Calculated properties

tetragonal Bi$_{2}$MgLa$_{2}$ (No. 139) | DFT (r2SCAN) | average volume per atom: 32.9 Å3/atom
tetragonal Tb$_{4}$P$_{3}$S (No. 139) | r²SCAN+rVV10 | average volume per atom: 22.4 Å3/atom